Simulation summary

We ran PBEsol on ordered W<sub>0.5</sub>Mo<sub>0.5</sub>N(110) (Pmm2) (5.0 Å film) and found that its surface energy γ is 2.1 J/m².